At the r2SCAN level, Ti3GeO8 (space group #21) shows an energy separation between the two highest valence bands of 0.12 eV. According to r2SCAN, the barium lanthanum tantalum oxide Ba4LaTa10O30 (space group #44) has a plasma frequency ωp of 1.70 eV, a root mean square (RMS) electron velocity on the Fermi surface of 3.93 ×10⁵ m/s, a ρ0λ product of 70.9 ×10⁻¹⁶ Ω m², a plasma frequency along the direction where it is lowest of 1.04 eV, an ωp,max of 2.30 eV and a resistivity–mean free path product along the best axis of 40.5 ×10⁻¹⁶ Ω m². At the r2SCAN level, Sr2Ir2GaSn3 (space group Cm) shows an elastic stiffness constant C46 of -1.4 GPa. At the r2SCAN level, the barium lanthanum iron nitride BaLa2FeN4 (space group #63) shows a density of states at the Fermi energy of 0.082 per eV per atom. At the r²SCAN+rVV10 shifted to the HSE06 gap level, C18H20N4 (space group P-1) shows a n(0) of 1.76, an electronic dielectric constant of 3.09, a real refractive index (589 nm) of 1.80, an optical birefringence (λ → ∞) of 0.421, an optical birefringence at 589 nm of 0.479 and an Abbe number (νd) of 24. At the r2SCAN level, Ti2CuAl intermetallic (space group #123) shows a Vzz(Ti) of -1.14 ×10²¹ V/m², a ηQ(Ti) of 0.76, a Ti NQCC (absolute value) of 6.79 MHz, a highest zero-field quadrupole resonance frequency of the Ti nuclei of 1.36 MHz, a Vzz(Cu) of -4.06 ×10²¹ V/m² and a ηQ(Cu) of 0.00. At the r2SCAN level, Mg3Rh2Cu intermetallic (space group #123) shows a 450 nm reflectance of 57 %, a 550 nm reflectance of 63 %, a 633 nm reflectance of 66 % and a 650 nm reflectance of 66 %. At the r2SCAN level, Cu2Zn5Ga12 (space group C2/m) shows a 4p orbital population per Ga atom (occupied states) of 2.3 and a DOS-weighted average of E − EF over occupied Ga 4p states of -3.95 eV.